DFT results

dolomite-type MgCdC2O6 in R-3, -3% uniaxial strain along [11-20] / HSE06 / computed minimum direct band gap: 6.533 eV